PBEsol ΔSCF on r2SCAN geometries predicts that a defect pair of magnesium at the aluminum position and copper in an interstitial position in α-alumina (charge 0, atom: Mg with 6 O at 1.94 to 2.09 Å, 1 Cu at 2.15 Å and 1 Al at 2.48 Å, part of the defect) (remark: such values missed their lab check, which had only other elements; the frozen core may make Mg's shifts 10 to 20% too large) has a Mg 2p core-level binding energy shift relative to substitutional Mg on the Al site in charge state -1 of 0.42 eV.

HSE06 ΔSCF on r2SCAN geometries gives a defect pair of fluorine at the oxygen position and nitrogen at the oxygen position in MgO (magnesium oxide) (charge 0, atom: Mg with 1 N at 2.04 Å, 4 O at 2.04 to 2.13 Å and 1 F at 2.28 Å, 2.0 Å from the defect) (remark: such values missed their lab check, which had only other elements; the frozen core may make Mg's shifts 10 to 20% too large) a Mg 2p core-level shift (CLS) referenced to the ideal bulk crystal of -0.33 eV.

PBEsol ΔSCF on r2SCAN geometries predicts that a defect pair of magnesium at the zirconium position and scandium at the zirconium position in baddeleyite (zirconia) (charge -1, atom: Mg with 7 O at 2.04 to 2.32 Å, part of the defect) (remark: such values missed their lab check, which had only other elements; the frozen core may make Mg's shifts 10 to 20% too large) has a Mg 2p core-level binding energy shift relative to substitutional Mg on the Zr site in charge state -2 of 0.30 eV.

r2SCAN ΔSCF predicts that a defect pair of hafnium at the silicon position and magnesium at the silicon position in beta-silicon nitride in P63/m (charge -2, atom: Mg with 4 N at 1.92 to 1.98 Å, part of the defect) (remark: such values missed their lab check, which had only other elements; the frozen core may make Mg's shifts 10 to 20% too large) has a Mg 2p core-level binding energy shift relative to substitutional Mg on the Si site in charge state -2 of 0.12 eV, a Mg 2p initial-state CLS vs. Mg_Si (q = -2) of 0.20 eV and a final-state contribution to the Mg 2p core-level shift relative to Mg on the Si site in charge state -2 of -0.08 eV.

PBEsol ΔSCF on r2SCAN geometries predicts that Mg on Si's site next to interstitial Li in alpha-quartz SiO2 in P3221 (charge -1, atom: Mg with 4 O at 1.86 to 1.95 Å, part of the defect) (remark: such values missed their lab check, which had only other elements; the frozen core may make Mg's shifts 10 to 20% too large) has a Mg 2p core-level binding energy shift relative to substitutional Mg on the Si site in charge state -2 of 1.34 eV.